(001) slab in vacuum with 5 cation layers cleaved from bulk θ-Al2O3 (space group C2/m), indexed on a 11.8 × 2.9 × 5.6 Å cell, bare | r²SCAN+rVV10 (remark: not checked against measurements) | surface stress along the 2.90 Å cell edge (tensile positive): -3.28 N/m | tension-positive surface stress at right angles to the cell's 2.90 Å side: 3.10 N/m